gas-phase reaction Cu(nacnac)(CO) → Cu(nacnac) + CO, nacnac: N,N'-dimethyl-2,4-pentanediiminato by ωB97M(2)//PBE0-D3(BJ) (remark: this method missed its lab check) -> bond dissociation enthalpy at 298 K 152.6 kJ/mol
gas-phase reaction Cr(CO)5(PF3) → Cr(CO)4(PF3) + CO by CCSD(T)//PBE0-D3(BJ) -> bond dissociation enthalpy at 298 K 183.6 kJ/mol